According to BSE on r2SCAN, Hg3BeS4 [#121] has a linear dichroism of the Be K edge of 2.27 Mb and a depth of the Be K edge's first peak under the conduction band by the Bethe-Salpeter equation of -1.3 eV.